| compound | symmetry | theory | volume [Å³ per atom] |
|---|---|---|---|
| S8 Sn2 Ti1 V1 | P2/m, No. 10 | r2SCAN+D3(BJ) | 21 |